Simulation summary

Ti5B4N3 (space group P-3m1) by DFT (r2SCAN) → lowest optic-mode frequency ω_opt,min 138 cm^-1, highest Γ-point phonon frequency without LO–TO splitting 938 cm^-1, root mean square phonon frequency ω_rms 496 cm^-1
AgTlTe (space group Pnma) by r²SCAN+rVV10 → lowest optic-mode frequency ω_opt,min 22 cm^-1, highest phonon frequency at Γ with the non-analytical term correction 137 cm^-1
Sc2PbBr4Cl4 (space group C2/m) by r²SCAN+rVV10 → lowest optic-mode frequency ω_opt,min 25 cm^-1, highest phonon frequency at Γ with the non-analytical term correction 348 cm^-1, total bandwidth of hyperbolic dispersion 198 cm^-1, wavenumber of the lowest infrared-active vibration 39 cm^-1
3R-ZrCl2 by r²SCAN+D4 → lowest optic-mode frequency ω_opt,min 197 cm^-1, highest phonon frequency at Γ with the non-analytical term correction 350 cm^-1, total bandwidth of hyperbolic dispersion 13 cm^-1, wavenumber of the lowest infrared-active vibration 256 cm^-1
In2SrCl4 (space group I-42d) by r²SCAN+rVV10 → lowest optic-mode frequency ω_opt,min -23 cm^-1, maximum vibrational wavenumber 216 cm^-1
In8NiK (space group Fm-3m) by DFT (r2SCAN) → lowest optic-mode frequency ω_opt,min -23 cm^-1, highest Γ-point phonon frequency without LO–TO splitting 187 cm^-1
cubic perovskite PbRbF3 by r²SCAN+rVV10 → lowest optic-mode frequency ω_opt,min -100 cm^-1, maximum vibrational wavenumber 384 cm^-1
Mo2V2O11 (space group C2/m) by r²SCAN+rVV10 → lowest optic-mode frequency ω_opt,min -177 cm^-1, highest phonon frequency at Γ with the non-analytical term correction 1073 cm^-1
V2ZrO6F2 (space group C2/m) by r²SCAN+rVV10 → lowest optic-mode frequency ω_opt,min 49 cm^-1, highest phonon frequency at Γ with the non-analytical term correction 1046 cm^-1
TaO3CN (space group P21) by r²SCAN+rVV10 → lowest optic-mode frequency ω_opt,min 35 cm^-1, highest phonon frequency at Γ with the non-analytical term correction 2360 cm^-1, total bandwidth of hyperbolic dispersion 717 cm^-1
HgNbVO6 (space group C2/m) by r²SCAN+D4 → lowest optic-mode frequency ω_opt,min 50 cm^-1, highest phonon frequency at Γ with the non-analytical term correction 957 cm^-1, total bandwidth of hyperbolic dispersion 604 cm^-1, wavenumber of the lowest infrared-active vibration 50 cm^-1
2H-PbI2 by r²SCAN+rVV10 → lowest optic-mode frequency ω_opt,min 59 cm^-1, highest phonon frequency at Γ with the non-analytical term correction 125 cm^-1
Ba2HfSe4 (space group I4/mmm) by r²SCAN+rVV10 → lowest optic-mode frequency ω_opt,min 40 cm^-1, highest phonon frequency at Γ with the non-analytical term correction 283 cm^-1
YNaCl4 (space group P-1) by r²SCAN+rVV10 → lowest optic-mode frequency ω_opt,min 61 cm^-1, highest phonon frequency at Γ with the non-analytical term correction 328 cm^-1, vibrational frequency of sodium moving in phase with its own copies 145 cm^-1
antiperovskite K3OBr by r²SCAN+rVV10 → lowest optic-mode frequency ω_opt,min 51 cm^-1, highest phonon frequency at Γ with the non-analytical term correction 346 cm^-1, vibrational frequency of potassium moving in phase with its own copies 123 cm^-1
MoSe2 (space group P31m) by r²SCAN+rVV10 → lowest optic-mode frequency ω_opt,min -72 cm^-1, highest phonon frequency at Γ with the non-analytical term correction 341 cm^-1